Calculated properties

1. PdSi3P2 (P1): r2SCAN+SOC (remark: The undoped crystal's own electrons and holes change the coefficient by 10 μV/K or more up to 10¹⁸ per cm³ at 300 K, up to 10¹⁹ at 600 K and up to 10²⁰ at 900 K, and the second set's often at heavier doping and lower temperature too. Those values, of which some even have their sign reversed, hang on the gap, and on giving electrons and holes the same relaxation time. r2SCAN usually makes a gap too narrow. HSE06 gives these bands a gap of 0.35 eV) 300 K conductivity-to-relaxation-time ratio (undoped) 0.20 ×10¹⁸ per Ω m s, 600 K conductivity-to-relaxation-time ratio (undoped) 1.6 ×10¹⁸ per Ω m s, 900 K conductivity-to-relaxation-time ratio (undoped) 4.3 ×10¹⁸ per Ω m s